First-principles data

| Crystal | Case | Theory | Remark | Result |
|---|---|---|---|---|
| bare Cu(111) surface | reaction [C4H9S]* + Ru(dmpd)2 → dmpd* + [C4H9S]Ru(dmpd) (Ru(dmpd)2 = bis(2,4-dimethylpentadienyl)ruthenium) at a full inhibitor layer of butanethiol (bound by BuSH → C4H9S* + ½ H2; 6.1 per nm²), 1.48 nm² cell | optB88-vdW//r2SCAN+rVV10 | not checked against measurements; a surface atom is drawn up, over an unknown barrier; an inhibitor lifts off the surface, over an unknown barrier; from a constrained structure, not a true saddle; includes a rearrangement of the surface | TS energy relative to separated reactants 2.54 eV; transition-state energy relative to the adsorbed state 3.15 eV |
| a-HfO2 with an OH site density of 6.7 sites/nm² | reaction O-H* + HfCp(OMe)3 → O-Hf(OMe)3* + CpH (HfCp(OMe)3 = (cyclopentadienyl)trimethoxohafnium) at a full inhibitor layer of acetic acid (bound by AcOH + OH* → C2H3O2* + H2O; 6.7 per nm²), less one molecule per cell,, 1.19 nm² cell, gas at 10 Pa | transition-state theory on r2SCAN+rVV10 | not checked against measurements; a surface atom is drawn up, over an unknown barrier; an unconfirmed saddle; one patch of a glass that a learned potential made; with estimated vibrations | log10 of the site-normalized net reaction rate in s⁻¹ at 150 °C, with competing channels neglected -15.7; log10 of the site-normalized net reaction rate in s⁻¹ at 250 °C, with competing channels neglected -14.1; log10 of the site-normalized net reaction rate in s⁻¹ at 350 °C, with competing channels neglected -13.0 |
| methylated amorphous SiO2 as a model for SiOCH, with 2.8 Si–CH3 nm⁻² and 1.4 OH nm⁻² | bis(acetylacetonato)dicarbonylruthenium adsorbed on a full inhibitor layer of acetic acid (bound by AcOH + OH* → C2H3O2* + H2O; 0.7 per nm²), 1.45 nm² cell | r2SCAN+rVV10 | crowded by its periodic images; one patch of a glass that a learned potential made; the slab may have a lower form | shortest H–O distance between the molecule and the surface (H in the molecule, O in the surface) 2.61 angstrom; z-position of the precursor Ru relative to the top heavy atom of the undisturbed layer 1.6 angstrom; net Bader charge of the adsorbed molecule 0.01 e |
| OH-terminated a-WO3 (4.1 OH/nm²) as a model for tungsten native oxide | reaction O-[C6H11]* + HfCl4 → O-HfCl3* + [C6H11]Cl at a full inhibitor layer of 3-hexyne (bound by hexyne + H* → C6H11*; 2.7 per nm²), less one molecule per cell,, 1.46 nm² cell, gas at 10 Pa | transition-state theory on r2SCAN+rVV10 | not checked against measurements; from a constrained structure, not a true saddle; its electronic state is in doubt; one patch of a glass that a learned potential made; other bonds change too; with estimated vibrations | log10 of the site-normalized net reaction rate in s⁻¹ at 150 °C, with competing channels neglected -19.2; log10 of the site-normalized net reaction rate in s⁻¹ at 250 °C, with competing channels neglected -15.4; log10 of the site-normalized net reaction rate in s⁻¹ at 350 °C, with competing channels neglected -12.8 |
| clean TiN(100) | reaction Mn(EtCp)2 → Mn(EtCp)* + EtCp* (Mn(EtCp)2 = bis(ethylcyclopentadienyl)manganese), 1.16 nm² cell, gas at 10 Pa | transition-state theory on r2SCAN+rVV10 | this method missed its lab check on sticking probabilities; a higher saddle may lie on the way; a lower path may exist; a structure isn't fully relaxed; crowded by its periodic images; the adsorbed molecule has a nearly broken bond; the gas's spin state is unsure | lg(rf / s⁻¹) per site, reverse reaction excluded, T = 250 °C 4.2 |
| bare Mo(110) surface | reaction C8H20NSi* + H2 → SiMe2(nBu)(NMe2) + H* at a full inhibitor layer of butyl(dimethylamino)dimethylsilane (bound by SiMe2(nBu)(NMe2) → SiC8H20N* + ½ H2; 2.0 per nm²), 1.54 nm² cell, gas at 10 Pa | transition-state theory on r2SCAN+rVV10 | this method missed its lab check on layers' densities and losses; a barrierless path may exist; a higher saddle may lie on the way; the loss may only thin the layer | log10 of the site-normalized net reaction rate in s⁻¹ at 150 °C, with competing channels neglected -5.0; log10 of the site-normalized net reaction rate in s⁻¹ at 250 °C, with competing channels neglected -0.7; log10 of the site-normalized net reaction rate in s⁻¹ at 350 °C, with competing channels neglected 1.6; log10 of the site-normalized net reaction rate in s⁻¹ at 450 °C, with competing channels neglected 3.0 |
| GaN(0001) with a mixed 3:1 OH:H2O termination, one group on every top Ga atom | full inhibitor layer of butanethiol (bound by BuSH + OH* → C4H9S* + H2O), 1.05 nm² cell, 2.9 molecules per nm² | optB88-vdW//r2SCAN+rVV10 | r2SCAN+rVV10 missed its lab check on layers' densities and losses; another form might fill its gaps; the slab has a lower form; this layer may not form | total reaction energy of the layer divided by its number of molecules -0.15 eV |
| wurtzite-type CoO(0001) surface with a bridging OH coverage of 5.7 nm⁻² (model of the native oxide of Co) | reaction O-H* + Ru(tmm)(CO)3 → O-Ru(CO)3(tmm·H)* (Ru(tmm)(CO)3 = tricarbonyl(trimethylenemethane)ruthenium) at a full inhibitor layer of (dimethylamino)trimethylsilane (bound by SiMe3(NMe2) + H* → SiC3H9* + C2H7N; 2.8 per nm²), 1.40 nm² cell, gas at 10 Pa | transition-state theory on rev-vdW-DF2//r2SCAN+rVV10 | not checked against measurements; from a constrained structure, not a true saddle; this method nearly closes the oxide's gap; with estimated vibrations | log10 of the first-order rate constant for reaction of the adsorbed species, in s⁻¹, at 250 °C -33.4 |
| a-MoO3 surface (4.1 OH nm⁻²) representing the native oxide of molybdenum | reaction Mo(PhEt)2 → C16H19Mo* + H* (by C-H scission; Mo(PhEt)2 = bis(ethylbenzene)molybdenum), 1.46 nm² cell | rev-vdW-DF2//r2SCAN+rVV10 | r2SCAN+rVV10 missed its lab check on barriers; a higher saddle may lie on the way; a lower path may exist; one patch of a glass that a learned potential made | transition-state energy relative to the adsorbed state 2.44 eV; TS energy relative to separated reactants 0.17 eV |
| bare Ru(0001) | reaction SiH2(NEt2)2 → SiH(NEt2)2* + H* (SiH2(NEt2)2 = bis(diethylamino)silane) at a full inhibitor layer of butanethiol (bound by BuSH → C4H9S* + ½ H2; 5.7 per nm²), less one molecule per cell,, 1.57 nm² cell, gas at 10 Pa | transition-state theory on optB88-vdW//r2SCAN+rVV10 | not checked against measurements; an unconfirmed saddle; with estimated vibrations | Arrhenius activation energy of the surface reaction starting from the adsorbed state at 250 °C 1.54 eV; log10 of the first-order rate constant for reaction of the adsorbed species, in s⁻¹, at 250 °C -3.4; log10 of the rate constant of the reverse reaction in s⁻¹ at 250 °C 10.8; log10 of the reaction probability per surface collision at 250 °C -14.7 |
| monoclinic ZrO2(-111), hydroxylated (4.5 bridging OH per nm²) | MoCl5 adsorbed on a full inhibitor layer of ethanol (bound by EtOH + OH* → C2H5O* + H2O; 4.5 per nm²), 1.33 nm² cell | r2SCAN+rVV10 | not checked against measurements | molecular adsorption energy (negative if bound) -0.64 eV |
| Si0.5Ge0.5(100), with OH on each dimer's Si and H on its Ge, on alternate sides of the row | reaction O-[C3H9Si]* + MoO2Cl2 → O-MoOCl2(O[C3H9Si])* at a full inhibitor layer of (dimethylamino)trimethylsilane (bound by SiMe3(NMe2) + H* → SiC3H9* + C2H7N; 3.3 per nm²), less one molecule per cell,, 1.22 nm² cell, gas at 10 Pa | transition-state theory on r2SCAN+rVV10 | not checked against measurements; one random arrangement of the alloy; the product can fall back, so it assumes a further step that takes 1 s; with estimated vibrations | log10 of the site-normalized net reaction rate in s⁻¹ at 250 °C, with competing channels neglected -11.4; log10 of the site-normalized net reaction rate in s⁻¹ at 400 °C, with competing channels neglected -12.1; log10 of the site-normalized net reaction rate in s⁻¹ at 550 °C, with competing channels neglected -12.5 |
| bare W(110) surface | reaction HfCp(NMe2)3 → Hf(C5H5)(NMe2)2* + NMe2* (HfCp(NMe2)3 = (cyclopentadienyl)tris(dimethylamido)hafnium) at a full inhibitor layer of butyltrihydroxysilane (bound by Si(nBu)(OH)3 → SiC4H11O3* + ½ H2; 5.4 per nm²), less one molecule per cell,, 1.48 nm² cell, gas at 10 Pa | transition-state theory on optB88-vdW//r2SCAN+rVV10 | not checked against measurements; from a constrained structure, not a true saddle; the final products' energy is unknown; the reference layer relaxed to a lower form; with estimated vibrations | log10 of the site-normalized net reaction rate in s⁻¹ at 150 °C, with competing channels neglected -104.6; log10 of the site-normalized net reaction rate in s⁻¹ at 250 °C, with competing channels neglected -86.0; log10 of the site-normalized net reaction rate in s⁻¹ at 350 °C, with competing channels neglected -73.3 |
| bare Pt(111) surface | H2O adsorbed on a full inhibitor layer of 3-hexyne (bound by hexyne → C6H9* + ½ H2; 3.0 per nm²), 1.67 nm² cell, gas at 10 Pa | transition-state theory on optB88-vdW//r2SCAN+rVV10 | r2SCAN+rVV10 missed its lab check on layers' densities and losses | log10 of the fractional coverage of physisorbed or chemisorbed intact molecules in equilibrium with the gas at 250 °C, not counting reactions -7.4 |
| OH-covered Cu2O(100) (5.6 bridging OH per nm²), a model for native Cu oxide | reaction O-H* + HfCl4 → O-HfCl3* + HCl at a full inhibitor layer of bis(dimethylamino)dimethylsilane (bound by SiMe2(NMe2)2 + H* → SiC4H12N* + C2H7N; 1.4 per nm²), less one molecule per cell,, 1.43 nm² cell | r2SCAN+rVV10 | not checked against measurements | overall reaction energy, separated reactants to separated products -1.02 eV |
| hydroxylated rutile SnO2(110), with 4.7 terminal OH and 4.7 bridging OH per nm² | reaction Ru(tmm)(CO)3 → Ru(tmm)(CO)2* + CO (Ru(tmm)(CO)3 = tricarbonyl(trimethylenemethane)ruthenium) at a full inhibitor layer of (dimethylamino)trimethylsilane (bound by SiMe3(NMe2) + H* → SiC3H9* + C2H7N; 2.3 per nm²), less one molecule per cell,, 1.29 nm² cell, gas at 10 Pa | transition-state theory on rev-vdW-DF2//r2SCAN+rVV10 | not checked against measurements; an unconfirmed saddle; sensitive to the slab's thickness; with estimated vibrations | log10 of the site-normalized net reaction rate in s⁻¹ at 150 °C, with competing channels neglected -14.4; log10 of the site-normalized net reaction rate in s⁻¹ at 250 °C, with competing channels neglected -11.6; log10 of the site-normalized net reaction rate in s⁻¹ at 350 °C, with competing channels neglected -9.7 |
| bare Si-Co-Si-terminated CoSi2(111) surface | reaction MoCl5 → MoCl4* + Cl* at a full inhibitor layer of aniline (bound by aniline → C6H6N* + H*; 3.6 per nm²), 1.10 nm² cell, gas at 10 Pa | transition-state theory on r2SCAN+rVV10 | not checked against measurements; an unconfirmed saddle; with estimated vibrations | log10 of the rate constant of the reverse reaction in s⁻¹ at 400 °C 3.5 |
| clean C54-TiSi2(001) surface | reaction Hf(NMe2)4 → C8H23HfN4* + H* (by C-H scission; Hf(NMe2)4 = tetrakis(dimethylamido)hafnium) at a full inhibitor layer of acetylacetone (enol) (bound by Hacac → C5H7O2* + H*; 2.6 per nm²), 1.57 nm² cell, gas at 10 Pa | transition-state theory on optB88-vdW//r2SCAN+rVV10 | not checked against measurements; assumes that the H is carried off; other bonds change too; the slab has a lower form; with estimated vibrations | log10 of the site-normalized net reaction rate in s⁻¹ at 150 °C, with competing channels neglected -17.0; log10 of the site-normalized net reaction rate in s⁻¹ at 250 °C, with competing channels neglected -15.1; log10 of the site-normalized net reaction rate in s⁻¹ at 350 °C, with competing channels neglected -13.8 |
| disordered RuO2/Ru(0001) with 3.8 OH nm⁻², a stand-in for ruthenium's native oxide | reaction Ru(EtCp)2 → C14H17Ru* + H* (by C-H scission, on the surface's metal atoms; Ru(EtCp)2 = bis(ethylcyclopentadienyl)ruthenium) at a full inhibitor layer of (dimethylamino)trimethylsilane (bound by SiMe3(NMe2) + H* → SiC3H9* + C2H7N; 2.5 per nm²), less one molecule per cell,, 1.57 nm² cell, gas at 10 Pa | transition-state theory on optB88-vdW//r2SCAN+rVV10 | not checked against measurements; from a constrained structure, not a true saddle; its electronic state is in doubt; one patch of a glass that a learned potential made; other bonds change too; the product can fall back, so it assumes a further step that takes 1 s; with estimated vibrations | log10 of the site-normalized net reaction rate in s⁻¹ at 150 °C, with competing channels neglected -10.6; log10 of the site-normalized net reaction rate in s⁻¹ at 250 °C, with competing channels neglected -11.4; log10 of the site-normalized net reaction rate in s⁻¹ at 350 °C, with competing channels neglected -11.9 |
| β-Si3N4(0001) with 6.0 OH and 6.0 NH per nm², carrying the product of O-H* + Mo(PhEt)2 → O-Mo(PhEt)(PhEt·H)* | reaction Mo(PhEt)(PhEt·H)* + H2 → MoH(PhEt)(PhEt·H)* + H* (with that H on an atom that held the fragment), 1.50 nm² cell | r2SCAN+rVV10 | not checked against measurements; a lower path may exist; the reference surface relaxed to a lower form; the slab has a lower form; the surface rearranged as it relaxed | transition-state energy relative to the adsorbed state 0.96 eV; TS energy relative to separated reactants 0.90 eV |
| bare Co(0001) surface | reaction HfCl4 → HfCl3* + Cl* at a full inhibitor layer of trimethoxy(propyl)silane (bound by Si(nPr)(OMe)3 → SiC6H15O3* + ½ H2; 1.4 per nm²), 1.47 nm² cell | optB88-vdW//r2SCAN+rVV10 | not checked against measurements | reaction energy to the adsorbed products, relative to the separated reactants -1.52 eV |
| hydroxylated (0001) surface of wurtzite ZnO with 5.6 bridging OH groups per nm² | reaction O-[C3H9Si]* + Ru(EtCp)2 → O-Ru(EtCp)* + [C3H9Si]EtCp (Ru(EtCp)2 = bis(ethylcyclopentadienyl)ruthenium) at a full inhibitor layer of (dimethylamino)trimethylsilane (bound by SiMe3(NMe2) + H* → SiC3H9* + C2H7N; 2.8 per nm²), 1.44 nm² cell | optB88-vdW//r2SCAN+rVV10 | not checked against measurements; from a constrained structure, not a true saddle; the polar slab has an unscreened field | TS energy relative to separated reactants 5.23 eV; transition-state energy relative to the adsorbed state 5.89 eV |
| Si(100)-(2×1) surface with one NH2 and one H per dimer and all NH2 groups aligned on one side of the row | reaction Ru(dmbd)(CO)3 → Ru(dmbd)(CO)2* + CO (Ru(dmbd)(CO)3 = tricarbonyl(2,3-dimethylbutadiene)ruthenium), 1.18 nm² cell | rev-vdW-DF2//r2SCAN+rVV10 | not checked against measurements | reaction energy to the adsorbed products, relative to the separated reactants 0.61 eV; overall reaction energy, separated reactants to separated products 0.73 eV; by-product desorption energy 0.12 eV |
| amorphous Al2O3 with 7.2 OH per nm² | reaction O-H* + MoO2Cl2 → O-MoO2Cl* + HCl at a full inhibitor layer of (dimethylamino)dimethyl(3,3,3-trifluoropropyl)silane (bound by SiMe2(C2H4CF3)(NMe2) + H* → SiC5H10F3* + C2H7N; 1.8 per nm²), 1.11 nm² cell, gas at 10 Pa | transition-state theory on optB88-vdW//r2SCAN+rVV10 | not checked against measurements; from a constrained structure, not a true saddle; one patch of a glass that a learned potential made; the separated products may be too high; the slab has a lower form; with estimated vibrations | log10 of the site-normalized net reaction rate in s⁻¹ at 250 °C, with competing channels neglected -6.2; log10 of the site-normalized net reaction rate in s⁻¹ at 400 °C, with competing channels neglected -5.3; log10 of the site-normalized net reaction rate in s⁻¹ at 550 °C, with competing channels neglected -4.7 |
| H/Ge(100)-(2×1) at one H per dimer atom | reaction Ru(tmm)(CO)3 → Ru(tmm)(CO)2* + CO (Ru(tmm)(CO)3 = tricarbonyl(trimethylenemethane)ruthenium), 1.28 nm² cell | HSE06-D3(BJ)//r2SCAN+rVV10 | r2SCAN+rVV10 missed its lab check on barriers | transition-state energy relative to the adsorbed state 1.60 eV; TS energy relative to separated reactants 1.06 eV |
| bare Ru(0001) versus hydroxylated monoclinic HfO2(-111), with 2.3 terminal OH and 2.3 bridging OH per nm² | initial uptake of tricarbonyl(trimethylenemethane)ruthenium with no inhibitor, precursor at 10 Pa | transition-state theory on rev-vdW-DF2//r2SCAN+rVV10 (no better than guessing on published processes) | this method missed its lab check on sticking probabilities; first steps on ideal surfaces, not a film's selectivity; the limits are for a further step that takes 1 s or no time; this approach missed its lab check on selectivity; uptake on Ru(0001) may be too high | lower limit of log10 of the uptake rate on Ru(0001) over that on crystalline HfO2 (150 °C) 7.0; lower limit of log10 of the uptake rate on Ru(0001) over that on crystalline HfO2 (250 °C) 6.8; lower limit of log10 of the uptake rate on Ru(0001) over that on crystalline HfO2 (350 °C) 6.7; upper limit of log10 of the uptake rate on Ru(0001) over that on crystalline HfO2 (150 °C) 13.2; upper limit of log10 of the uptake rate on Ru(0001) over that on crystalline HfO2 (250 °C) 13.4; upper limit of log10 of the uptake rate on Ru(0001) over that on crystalline HfO2 (350 °C) 12.0 |